orthorhombic ScZrSi2 (Amm2) by the RPA on formation and cohesion (on PBEsol's orbitals) → cohesive energy by the RPA 5.44 eV per atom